Calculated properties

r2SCAN meta-GGA predicts that Hf2ZrNiCu2Ga3 (Amm2) has a nearest neighbours (Cu–Ga) of 2.47 Å, a nearest neighbours (Ni–Ga) of 2.50 Å, a nearest neighbours (Hf–Ni) of 2.65 Å and a nearest neighbours (Zr–Ni) of 2.68 Å.
r2SCAN meta-GGA gives Sc2Zr (R32) a nearest neighbours (Sc–Zr) of 3.19 Å and a nearest neighbours (Sc–Sc) of 3.22 Å.
r2SCAN meta-GGA predicts that CuCo3Sn2S8 (Imm2) has a nearest neighbours (Cu–S) of 2.28 Å, a nearest neighbours (Co–S) of 2.29 Å and a nearest neighbours (Sn–S) of 2.51 Å.
r2SCAN+rVV10 gives C12H9ClN4OS (P-1) a nearest neighbours (H–N) of 1.03 Å, a nearest neighbours (C–H) of 1.08 Å, a nearest neighbours (C–O) of 1.21 Å, a nearest neighbours (C–N) of 1.33 Å, a nearest neighbours (C–C) of 1.38 Å and a nearest neighbours (C–S) of 1.66 Å.
r2SCAN meta-GGA predicts that ordered PtGe0.5Si0.5 (P2_1/m) has a nearest neighbours (Pt–Si) of 2.40 Å and a nearest neighbours (Pt–Ge) of 2.51 Å.
r2SCAN meta-GGA gives VPd6Ag (P4/mmm) a nearest neighbours (Pd–Pd) of 2.70 Å, a nearest neighbours (V–Pd) of 2.70 Å and a nearest neighbours (Pd–Ag) of 2.76 Å.
r2SCAN meta-GGA predicts that BaLaCu2Si2 (P-3m1) has a nearest neighbours (Cu–Si) of 2.42 Å, a nearest neighbours (La–Si) of 3.21 Å and a nearest neighbours (Ba–Cu) of 3.47 Å.
r2SCAN meta-GGA predicts that KNi2Se3 (R-3m) has a nearest neighbours (Ni–Se) of 2.32 Å and a nearest neighbours (K–Ni) of 3.32 Å.
r2SCAN meta-GGA gives La5Mg8Sn8 (C2/m) a nearest neighbours (Mg–Sn) of 2.80 Å and a nearest neighbours (La–Sn) of 3.26 Å.
r2SCAN+rVV10 predicts that C9H9NO4 (P-1) has a nearest neighbours (H–O) of 1.02 Å, a nearest neighbours (C–H) of 1.08 Å, a nearest neighbours (C–O) of 1.23 Å, a nearest neighbours (O–N) of 1.23 Å and a nearest neighbours (C–C) of 1.38 Å.
r2SCAN+U gives Rb3Cu2CoF9 (C2) a nearest neighbours (Cu–F) of 1.89 Å, a nearest neighbours (Co–F) of 2.00 Å and a nearest neighbours (Rb–F) of 2.82 Å.
r2SCAN+rVV10 predicts that LiNO3·3H2O (Cmcm) has a nearest neighbours (H–O) of 0.97 Å, a nearest neighbours (N–O) of 1.25 Å and a nearest neighbours (Li–O) of 2.05 Å.